Task: estimate the DFT (r2SCAN) result for As₂PtSr in P2/m.
Answer: absorption cross section per unit volume of a small sphere in water from 400 to 700 nm 13 μm²/μm³ and absorption cross section per unit volume of a small sphere in water from 700 to 1350 nm 2.8 μm²/μm³

Q: What does r²SCAN+rVV10 give for C₈H₆EuNO₈ in P-1?
A: The average electron effective mass is 15.00 m_e.

Task: estimate the r²SCAN+U result for BaCrF₆Li in P2₁/c.
Answer: hole effective density of states (Nv) at 300 K 2.4e+21 cm^-3, energy separation to the next valence band of the same spin 0.00 eV and energy spacing ΔE between the α- and β-spin valence-band tops 2.22 eV

Q: What does r²SCAN+rVV10 give for Br₆GaRb₂Y in P2₁/c?
A: The electron occupation of the 4p subshell per rubidium atom is 6.0, the mean energy of the filled rubidium 4p states measured from the valence band edge is -9.96 eV, the electron occupation of the 4d subshell per yttrium atom is 1.7, the electron occupation of the 4s subshell per gallium atom is 1.9, the mean energy of the filled gallium 4s states measured from the valence band edge is -2.83 eV and the electron occupation of the 4p subshell per gallium atom is 0.9.

Task: estimate the DFT (r2SCAN) result for AuBa₂Cu₃ in Fmmm.
Answer: ε2 at 0.5 eV excluding the intraband (Drude) term 29, ε2 at 0.75 eV excluding the intraband (Drude) term 28, ε2 at 1 eV excluding the intraband (Drude) term 20, ε2 at 1.25 eV excluding the intraband (Drude) term 16, ε2 at 1.5 eV excluding the intraband (Drude) term 19 and ε2 at 2 eV excluding the intraband (Drude) term 12

Task: estimate the r²SCAN+U+rVV10 result for Ag₂Br₆Mn in Pnnm.
Answer: N(EF) 0.61 per eV per atom

Q: What does r²SCAN+U give for Cs₃PuO₄(OH)₂·3H₂O in C2/c?
A: The formation energy relative to the convex hull is 0.0 meV atom⁻¹ and the volumetric mass density is 4.58 g/cm3.

Q: What does DFT (r2SCAN) give for Sc₅Sn₆Y₅ in Amm2?
A: The d ln M/d ln V is 4.25 and the hydrostatic bulk modulus is 70.4 GPa.